First-principles data

Q: What does LDA (VWN) give for WSbF in #187 (under 1 GPa pressure)?
A: The calculated band gap is 0.00 eV.

Task: estimate the LDA result for ScAlO3 in R3c (+1.6% biaxial strain in the (0001) plane).
Answer: relative change in the (0001) interplanar spacing -1.296 %

Task: estimate the PBEsol result for ZrNF in F-43m.
Answer: volumetric mass density 6.029 g/cm³, length of lattice vector a 5.154 Å and avg. NN distance at the Zr site (8 neighbors) 2.232 Å

Q: What does PBE give for Si2GeO6 in C2 (+3% biaxial strain in the (001) plane)?
A: The atomic volume is 14.3 A^3/atom.